Calculated properties

According to hybrid DFT (HSE06), near-interfacial V_O in an amorphous Y2O3/SiO2 bilayer, both layers amorphous (1.3 Å into the amorphous SiO2 from interface 1, at a site bonded to 2 Si + 1 Y) (remark: one site in one model; a metastable level; includes a wider rearrangement of the stack; not converged with the cell's size; this method missed its lab check; includes rebonding) has a vertical level above valence band of amorphous Y2O3 (charge +1 to 0) of 4.53 eV, a relaxation energy after the vertical transition (charge +1 to 0) of 2.74 eV and a mass-weighted displacement ΔQ between the charge states (+1/0) of 18.3 amu^½ Å.